Calculated properties

When LaBiRuAlO6 (space group R3) (12 GPa) is calculated with rev-vdW-DF2, the V/N is 11.0 Å³/atom.

We ran LDA on Ru3WO8 (space group Immm) (remark: doubtful: the cell and its end members may not have kept one structure) and found that its mixing enthalpy with respect to P42/mnm RuO2 and P42/mnm WO2 is -39.01 meV atom⁻¹.

We ran r²SCAN+D3(BJ) on ordered In0.5Ga0.5S (space group R3m) (-0.5% axial strain in the [0001] direction) and found that its strain energy per atom is 0.062 meV atom⁻¹ and its stress along the uniaxial loading direction (positive for tension) is -0.162 GPa.

We ran DD-RSH-CAM+SOC on Cs2KZrOH5 (space group I4mm) (-1% axial strain in the [100] direction) and found that its calculated band-gap energy is 4.71 eV.

When LiTaPtZn (space group F-43m) is calculated with revM11, the calculated band-gap energy is 5.74 eV.

We ran PBEsol on InB3Sb4 (space group Cm) and found that its V/N is 21.3 Å³/atom.

When ordered Y3Al0.5Ga0.5N (space group Fm-3m) is calculated with HSE12+SOC, the V/N is 21.3 Å³/atom.

When ordered Cs0.5Rb0.5HSe (space group P1) is calculated with DD-RSH-CAM, the calculated band-gap energy is 5.23 eV.